Calculated properties

r2SCAN+rVV10 gives C8H8Cl2N4 in P-1 a bulk/shear modulus ratio of 2.04, a longitudinal wave velocity of 3.56 km s⁻¹, a transverse sound velocity of 1.94 km s⁻¹, an average sound velocity of 2.16 km s⁻¹, a ΘD of 296 K and a κL,min of 0.87 W/mK.
r²SCAN gives CuAu8Al2 in P-1 an E_form of -0.17 eV per atom.